Relaxed structures from a DFT study of these cases:
- the reaction Pd(CF3COO)* + Cl* + CF3COOH(g) → Pd(CF3COO)2* + HCl(g) at a top Pd atom (originally bonded to 4 Cl) on α-PdCl2(110)
- the reaction Pd(CF3COO)2* → Pd vacancy + Pd(CF3COO)2(g) at a top Pd atom (originally bonded to 4 Cl) on α-PdCl2(110)
- the reaction Pd* + 2 Cl* → Pd vacancy + PdCl2(g) at a top Pd atom (originally bonded to 4 Cl) on α-PdCl2(110)
- the reaction Pd* + 2 Cl* + 2 CF3COOH(g) → Pd vacancy + Pd(CF3COO)2(g) + 2 HCl(g) at a top Pd atom (originally bonded to 4 Cl) on α-PdCl2(110)
- the vacancy left by removing a top Pd atom (originally bonded to 4 Cl) and 2 Cl on α-PdCl2(110)
- the etch reaction PdCl2(s) + 2 CF3COOH(g) → Pd(CF3COO)2(g) + 2 HCl(g) of bulk PdCl2 (Pnnm)
- a top Pd atom (originally bonded to 4 Cl) carrying 1 CF3COO (the surface has 1 Cl fewer) on α-PdCl2(110)
- a top Pd atom (originally bonded to 4 Cl) carrying 2 CF3COO (the surface has 2 Cl fewer) on α-PdCl2(110)

They can include metastable forms and reference structures, such as a clean host or a free molecule. Learned potentials proposed many of the starting structures, and made any amorphous part.

A slab (4 C, 46 Cl, 6 F, 4 O and 24 Pd atoms), relaxed in r2SCAN+rVV10 with the first 20 atoms held:
84
Lattice="13.2985 0 0 6.4494 11.6299 0 0 0 30" pbc="T T F"
Cl 9.604 1.729 6
Cl 7.892 4.637 6
Cl 6.179 7.544 6
Cl 17.766 10.452 6
Cl 6.134 1.641 6.928
Cl 4.422 4.548 6.93
Cl 16.008 7.456 6.928
Cl 14.296 10.364 6.93
Pd 11.44 0.853 7.105
Pd 3.921 2.296 7.088
Pd 9.727 3.76 7.105
Pd 15.507 5.203 7.088
Pd 8.015 6.668 7.105
Pd 13.795 8.111 7.088
Pd 6.303 9.575 7.104
Pd 12.083 11.018 7.088
Cl 3.413 0.039 7.16
Cl 1.701 2.946 7.162
Cl 13.287 5.854 7.16
Cl 11.575 8.761 7.162
Cl 11.595 2.906 8.16
Cl 9.891 5.81 8.155
Cl 8.174 8.72 8.155
Cl 6.46 11.624 8.157
Cl 8.537 1.088 9.526
Cl 6.828 4.014 9.51
Cl 5.117 6.923 9.532
Cl 16.703 9.82 9.541
Cl 3.403 3.957 10.349
Cl 13.28 9.766 10.384
Cl 5.123 1.05 10.471
Pd 2.903 1.703 10.536
Pd 10.409 0.244 10.594
Cl 13.982 2.357 10.609
Pd 8.693 3.147 10.572
Pd 14.496 4.614 10.611
Pd 6.992 6.061 10.58
Cl 15.003 6.869 10.615
Pd 12.784 7.517 10.625
Cl 10.563 8.165 10.63
Pd 5.279 8.971 10.598
Pd 11.066 10.422 10.551
Cl 8.852 11.079 10.722
Cl 12.304 5.276 10.951
Cl 10.56 2.303 11.646
Cl 8.871 5.198 11.622
Cl 7.162 8.114 11.64
Cl 18.738 11.028 11.652
Cl 7.5 0.478 13.046
Cl 5.789 3.414 12.998
Cl 4.061 6.33 13.046
Cl 15.658 9.222 13.074
Cl 2.365 3.373 13.734
Cl 12.265 9.023 13.856
Cl 4.126 0.409 13.99
Pd 1.911 1.111 13.991
Pd 7.671 2.561 14.039
Pd 5.971 5.479 14.03
Pd 10.072 9.77 14.014
Cl 9.611 7.498 14.117
Pd 17.577 8.396 14.06
Pd 15.851 11.294 14.077
Cl 13.017 1.861 14.153
Cl 7.882 10.49 14.29
Pd 13.817 3.843 15.001
Pd 11.677 7.148 15.047
Cl 9.526 1.722 15.143
Cl 7.833 4.612 15.082
Cl 6.151 7.523 15.1
Cl 17.732 10.447 15.127
O 14.801 5.396 15.82
O 13.438 7.224 16.028
O 10.925 5.711 16.249
C 14.472 6.545 16.181
O 12.328 3.906 16.358
C 11.369 4.629 16.69
F 16.761 6.773 16.842
F 15.556 8.57 16.826
C 15.54 7.258 17.059
F 9.286 4.284 17.813
C 10.6 4.117 17.945
F 10.846 2.835 18.185
F 15.228 7.06 18.348
F 11.014 4.836 19.001

A slab (4 C, 46 Cl, 6 F, 4 O and 24 Pd atoms), relaxed in r2SCAN+rVV10 with the first 20 atoms held:
84
Lattice="13.2985 0 0 6.4494 11.6299 0 0 0 30" pbc="T T F"
Cl 9.604 1.729 6
Cl 7.892 4.637 6
Cl 6.179 7.544 6
Cl 17.766 10.452 6
Cl 6.134 1.641 6.928
Cl 4.422 4.548 6.93
Cl 16.008 7.456 6.928
Cl 14.296 10.364 6.93
Pd 11.44 0.853 7.105
Pd 3.921 2.296 7.088
Pd 9.727 3.76 7.105
Pd 15.507 5.203 7.088
Pd 8.015 6.668 7.105
Pd 13.795 8.111 7.088
Pd 6.303 9.575 7.104
Pd 12.083 11.018 7.088
Cl 3.413 0.039 7.16
Cl 1.701 2.946 7.162
Cl 13.287 5.854 7.16
Cl 11.575 8.761 7.162
Cl 11.605 2.912 8.147
Cl 9.881 5.805 8.168
Cl 8.176 8.721 8.152
Cl 6.443 11.614 8.18
Cl 8.596 1.125 9.477
Cl 6.822 4.01 9.55
Cl 5.157 6.943 9.505
Cl 16.669 9.8 9.607
Cl 3.378 3.94 10.337
Cl 13.258 9.756 10.337
Cl 5.101 1.037 10.452
Pd 2.88 1.688 10.539
Pd 11.045 10.409 10.543
Pd 10.407 0.241 10.622
Cl 13.958 2.335 10.628
Pd 8.709 3.157 10.586
Pd 14.471 4.596 10.607
Pd 6.995 6.064 10.605
Cl 14.987 6.847 10.583
Pd 12.771 7.507 10.616
Cl 10.55 8.151 10.637
Pd 5.265 8.96 10.637
Cl 8.832 11.067 10.754
Cl 12.285 5.272 10.961
Cl 10.6 2.321 11.623
Cl 8.837 5.181 11.702
Cl 7.169 8.123 11.654
Cl 18.663 10.979 11.769
Cl 7.552 0.498 12.868
Cl 4.122 6.302 12.934
Cl 5.737 3.371 13.019
Cl 15.519 9.076 13.141
Cl 2.159 3.376 13.712
Cl 12.225 9.329 13.743
Cl 4.037 0.553 13.992
Pd 7.643 2.508 14.009
Pd 10.016 9.921 14.02
Pd 1.796 1.118 14.079
Pd 5.944 5.425 14.051
Pd 17.469 8.294 14.103
Pd 15.75 11.188 14.063
Cl 9.638 7.642 14.185
Cl 12.882 1.708 14.328
Cl 7.818 10.507 14.445
Pd 13.472 3.886 14.71
O 13.907 5.85 14.783
Cl 9.515 1.636 15.038
Cl 6.082 7.473 15.123
Pd 11.738 7.589 15.122
Cl 7.731 4.493 15.206
Cl 17.461 10.261 15.318
C 14.213 6.61 15.734
O 11.791 4.088 15.849
F 16.323 5.539 15.999
O 13.575 7.644 16.03
C 11.226 4.959 16.544
O 11.159 6.204 16.465
C 15.414 6.271 16.645
F 16.001 7.367 17.114
F 10.103 3.148 17.643
F 14.954 5.548 17.68
C 10.506 4.404 17.81
F 9.455 5.148 18.143
F 11.387 4.433 18.824

A slab (4 C, 46 Cl, 6 F, 4 O and 24 Pd atoms), relaxed in r2SCAN+rVV10 with the first 20 atoms held:
84
Lattice="13.2985 0 0 6.4494 11.6299 0 0 0 30" pbc="T T F"
Cl 9.604 1.729 6
Cl 7.892 4.637 6
Cl 6.179 7.544 6
Cl 17.766 10.452 6
Cl 6.134 1.641 6.928
Cl 4.422 4.548 6.93
Cl 16.008 7.456 6.928
Cl 14.296 10.364 6.93
Pd 11.44 0.853 7.105
Pd 3.921 2.296 7.088
Pd 9.727 3.76 7.105
Pd 15.507 5.203 7.088
Pd 8.015 6.668 7.105
Pd 13.795 8.111 7.088
Pd 6.303 9.575 7.104
Pd 12.083 11.018 7.088
Cl 3.413 0.039 7.16
Cl 1.701 2.946 7.162
Cl 13.287 5.854 7.16
Cl 11.575 8.761 7.162
Cl 11.616 2.914 8.139
Cl 8.186 8.726 8.137
Cl 9.881 5.805 8.168
Cl 6.449 11.622 8.173
Cl 8.563 1.117 9.428
Cl 6.777 3.991 9.539
Cl 5.138 6.933 9.46
Cl 16.642 9.786 9.555
Cl 5.101 1.026 10.364
Cl 13.257 9.748 10.391
Pd 8.683 3.145 10.541
Cl 3.389 3.944 10.529
Cl 14.972 6.838 10.497
Pd 11.043 10.402 10.52
Pd 10.387 0.235 10.551
Pd 2.896 1.687 10.617
Pd 6.972 6.055 10.565
Pd 12.76 7.497 10.6
Pd 5.251 8.961 10.571
Cl 8.833 11.066 10.649
Pd 14.477 4.59 10.7
Cl 10.54 8.147 10.672
Cl 12.27 5.258 10.909
Cl 14.002 2.339 10.951
Cl 10.598 2.315 11.541
Cl 7.168 8.134 11.569
Cl 8.813 5.166 11.661
Cl 18.656 10.993 11.683
Cl 7.554 0.489 12.824
Cl 4.095 6.324 12.864
Cl 5.672 3.329 13.021
Cl 15.522 9.13 13.084
Cl 4.343 0.244 13.947
Pd 7.635 2.513 13.944
Cl 12.166 8.744 13.899
Pd 5.928 5.435 13.951
Pd 17.484 8.335 14.005
Pd 10.047 9.691 13.977
Cl 7.92 10.624 14.032
Pd 15.801 11.241 13.977
Cl 9.328 7.514 14.197
Pd 2.288 1.061 14.641
O 15.227 4.249 14.581
Cl 9.588 1.721 14.908
Cl 6.103 7.505 14.985
Cl 7.703 4.502 15.114
Pd 11.382 6.952 15.103
Cl 13.475 1.799 15.211
Cl 17.551 10.327 15.188
C 2.802 3.805 15.374
O 3.224 2.633 15.467
Pd 13.431 4.099 15.516
Cl 13.442 6.367 15.879
F 16.61 6.038 16.066
C 3.422 4.763 16.431
O 10.465 5.665 16.357
O 11.773 3.806 16.595
F 4.704 4.489 16.664
C 10.823 4.58 16.854
F 2.742 4.598 17.58
F 9.705 2.794 17.975
C 9.965 4.097 18.06
F 8.818 4.759 18.148
F 10.67 4.318 19.18

A molecule (4 C, 6 F, 4 O and 1 Pd atoms), relaxed in r2SCAN+rVV10:
15
pbc="F F F"
Pd 0.008 -0.009 0.006
O -0.781 -0.057 1.896
C -0.293 1.091 2.09
C -0.539 1.826 3.413
F -1.679 2.524 3.321
F -0.653 0.959 4.416
F 0.456 2.669 3.674
O 0.369 1.641 1.166
O 0.796 0.037 -1.883
C 0.305 -1.11 -2.077
C 0.532 -1.822 -3.416
F 1.825 -2.146 -3.536
F 0.204 -1.014 -4.427
F -0.197 -2.93 -3.491
O -0.353 -1.66 -1.151

A molecule (4 C, 6 F, 4 O and 1 Pd atoms, net moment 2 μB), relaxed in r2SCAN+rVV10:
15
pbc="F F F"
Pd 0.698 0.18 0.936
O -0.724 -1.445 0.507
C 0.255 -2.231 0.539
C 0.044 -3.733 0.282
F 0.544 -4.444 1.297
F -1.246 -4.026 0.149
F 0.683 -4.088 -0.839
O 1.424 -1.823 0.771
O 0.44 1.374 -0.895
C 0.031 2.305 -0.159
C -0.42 3.636 -0.787
F -1.739 3.783 -0.614
F -0.154 3.674 -2.088
F 0.2 4.658 -0.19
O -0.036 2.18 1.092
